Calculated properties

(110)-oriented orthorhombic CuSe2 surface, film 7.9 angstroms in thickness by PBEsol (remark: doubtful: it includes the strain energy of another functional's geometry) => surface energy 0.60 J/m²
(110)-oriented half-Heusler TiPtGe surface (F-43m, No. 216), film 4.2 angstroms in thickness by PBE (remark: doubtful: it includes the strain energy of another functional's geometry) => surface energy 1.78 J/m²
(11-20)-oriented ZrNbCN surface (R3m, No. 160), film 6.4 angstroms in thickness by SevenNet-0 (machine-learned potential) => surface energy 2.13 J/m²
(001)-oriented Fe surface (Fm-3m, No. 225), film 15.3 angstroms in thickness by r2SCAN (remark: doubtful: it includes the strain energy of another functional's geometry) => surface energy 3.73 J/m² [experiment: Fe (δ, Im-3m): mean surface energy = 2.22 J/m² (high temperature, near melting point)]
(001)-oriented K surface (Im-3m, No. 229), film 5.2 angstroms in thickness by WC (remark: doubtful: it includes the strain energy of another functional's geometry) => surface energy 0.13 J/m² [experiment: K (bcc, Im-3m): mean surface energy = 0.149 J/m²]
(11-20)-oriented CdZnTe2 surface (P3m1, No. 156), film 6.6 angstroms in thickness by SevenNet-0+D3(BJ) (machine-learned potential) => surface energy 0.34 J/m²
(001)-oriented In surface (I4/mmm, No. 139), film 11.2 angstroms in thickness by r2SCAN+D3(BJ) (remark: doubtful: it includes the strain energy of another functional's geometry) => surface energy 0.56 J/m² [experiment: In (I4/mmm): mean surface energy = 0.63 J/m² (generally measured just below the melting point)]
(001)-oriented Ru2Si surface (Pnma, No. 62), film 11.1 angstroms in thickness by PBEsol => surface energy 2.70 J/m²
(001)-oriented Ta2NbSi6 surface (C222, No. 21), film 19.7 angstroms in thickness by LDA (remark: doubtful: it includes the strain energy of another functional's geometry) => surface energy 2.75 J/m²
In2PSb (R-3m), (11-20) surface, 8.0 Å film by PBE => surface energy 0.45 J/m²
(0001)-oriented α-quartz SiO2 surface, film 9.2 angstroms in thickness by SevenNet-0 (machine-learned potential) => surface energy 2.21 J/m² [experiment: SiO2 (quartz, P3121): mean surface energy = 0.78 J/m² (powder)]
(110)-oriented CoAg2Cu surface (P4mm, No. 99), film 3.8 angstroms in thickness by PBEsol => surface energy 1.41 J/m²
Y2AlSi2 (Immm), (100) surface, 8.2 Å film by PET-OMAD-S (machine-learned potential) => surface energy 1.41 J/m²
B4N3P (Cm), (010) surface, 6.8 Å film by PET-OMat-S (machine-learned potential) => surface energy 1.11 J/m²
(11-20)-oriented Ca2NF surface (R-3m, No. 166), film 7.1 angstroms in thickness by PBEsol+D3(BJ) (remark: doubtful: it includes the strain energy of another functional's geometry) => surface energy 1.49 J/m²
(100)-oriented Ni2GeSi surface (P2_1, No. 4), film 4.6 angstroms in thickness by MACE-MPA-0 (machine-learned potential) => surface energy 0.79 J/m²